PBE+D3(BJ) predicts that a (10-10) surface slab of aluminum arsenide (AlAs) (~14 Å thick, outermost As replaced by Sb) has an ionization potential of 4.43 eV.
MACE-MPA-0 (machine-learned potential) predicts that the (1 0 0) surface plane of calcium ruthenium oxide (CaRuO3) (space group Pnma, no. 62) (thickness t = 11.1 Å) has a surface energy per unit area of 1.16 J/m².
Experimentally, ZnTe (zincblende, F-43m) has a formation enthalpy of -120.5 kJ/mol (298 K). PBE predicts that wurtzite ZnTe (space group P63mc) (remark: doubtful: it includes the strain energy of another functional's geometry) has an E_f of -0.44 eV/atom.
HSE06@PBE predicts that sodium silver indium sulfide (NaAgIn2S4) (space group C2, no. 5) has a computed bandgap of 2.13 eV.
HSE06 predicts that the (0 0 1) surface plane of monteponite (CdO) (thickness t = 14.1 Å) has an E_vac − E_CBM of 4.76 eV.
SevenNet-0 (machine-learned potential) gives ordered Zn0.5Cd0.5TiO3 (space group R3, no. 146) a cell volume per atom of 11.4 Å3/atom.
PBEsol gives ordered Ga0.25Al0.75Sb (space group Amm2, no. 38) a cell volume per atom of 29.2 Å3/atom.
PBEsol+D3 predicts that a neutral C vacancy (site 2 of 3) in Si5C3 (space group Pm) (32-atom cell) has a D(E) averaged from about 0.4 eV below to about 0.4 eV above EF of 0.144 states/eV per atom.
PBE+D3(BJ) predicts that neutral V_S (site 4 of 8) in ordered ZrW0.5Mo0.5S4 (space group P3m1, no. 156) (36 atoms/cell) (remark: doubtful: the average over energy may be far from the value at the Fermi level itself, and can even change the other way) has a D(E) averaged from about 0.4 eV below to about 0.4 eV above EF of 0.203 states/eV per atom.
PBE predicts that the (11-20) surface plane of Ni-Ag-In compound NiAgIn3 (space group P3m1, no. 156) (thickness t = 7.0 Å) has a surface energy per unit area of 0.59 J/m².
PBE gives ordered In0.5Ga0.5P (space group Cm, no. 8) a directional harmonic mean hole mass ⟨1/mh*⟩⁻¹ of 0.171 m_e.
RPBE predicts that ScAlTaNbO8 (space group Cm) (remark: doubtful) has a directional harmonic mean hole mass ⟨1/mh*⟩⁻¹ of 5.708 m_e.
SevenNet-0 (machine-learned potential) gives a neutral B vacancy in TaB (space group Fm-3m) (32-atom cell, Ta-rich) an E_form of -0.36 eV.
r2SCAN predicts that Ti2IrPdSi4 (space group Pm) has a D(E) averaged from about 0.4 eV below to about 0.4 eV above EF of 0.511 states/eV per atom.
In experiments on Ag (Fm-3m), the mean surface energy is 1.14 J/m² (crystal-vapor). rev-vdW-DF2 predicts that the (11-20) surface of hcp Ag (space group P63/mmc) (7.3 Å film) (remark: doubtful: it includes the strain energy of another functional's geometry) has a surface energy per unit area of 1.14 J/m².
In the lab, LiPb (Pm-3m) shows a formation enthalpy of -61.2 kJ/mol (β-brass type, 298 K). PET-OMat-S (machine-learned potential) predicts that β-LiPb (space group Pm-3m, no. 221) has an E_f of -0.29 eV/atom.